[r²SCAN molecular dynamics] H-capped Si0.5Ge0.5(100)-(2×1) surface (one H per dimer atom) to which 6.5 O per nm² have been added, recoil ejection of SiO from the surface, kick along the outward normal to the group SiO as a whole with ligands that it shared with its neighbours, which has 2 Si-Si, 1 Si-Ge and 1 O-Si bonds to the surface and whose Si lies 3.56 Å below the highest atom, 1.22 nm² cell at 0 K, one trajectory after a recoil of 11.18 eV: atomic-sphere magnetic moment of the SiO group at t = 88.03 fs = 0.11 μ_B, atomic-sphere magnetic moment of the SiO group at t = 106.03 fs = 0.09 μ_B, atomic-sphere magnetic moment of the SiO group at t = 125.53 fs = 0.09 μ_B, atomic-sphere magnetic moment of the SiO group at t = 148.03 fs = 0.03 μ_B, atomic-sphere magnetic moment of the SiO group at t = 172.03 fs = 0.02 μ_B